DFT results

EAM (force field) predicts that Cu4FePd4 (I4/mmm, tetragonal) has a G_H of 40.49 GPa, an E_VRH of 111.3 GPa, a c11 of 226.3 GPa, a c12 of 84.04 GPa, a c13 of 133.0 GPa and a c33 of 177.8 GPa. MACE-MPA-0+D3(BJ) (machine-learned potential) gives Ga4InSb5 (Imm2, orthorhombic) a G_H of 23.62 GPa, an E_VRH of 61.55 GPa, a maximum zone-centre phonon frequency ω_max of the modelled cell of 209.1 cm-1, a Voigt-Reuss-Hill Poisson ratio ν_VRH of 0.303, a Vickers hardness H_V from an empirical formula of 3.566 GPa and a polycrystalline longitudinal sound velocity of 3.870 km/s. PET-OMat-S (machine-learned potential) predicts that FeMn4Ni15 (P4/mmm, tetragonal) has a G_H of 91.50 GPa, an E_VRH of 233.8 GPa, a c11 of 245.3 GPa, a c12 of 139.4 GPa, a c13 of 140.4 GPa and a c33 of 245.6 GPa. PET-OMat-S (machine-learned potential) predicts that NiPtS2 (I4122, tetragonal) has a G_H of 31.10 GPa, an E_VRH of 85.28 GPa, a maximum zone-centre phonon frequency ω_max of the modelled cell of 430.5 cm-1, an enthalpy of mixing ΔH_mix from the P42/mmc end members PtS and NiS of 20.59 meV per atom, a Voigt-Reuss-Hill Poisson ratio ν_VRH of 0.371 and a polycrystalline longitudinal sound velocity of 4.475 km/s.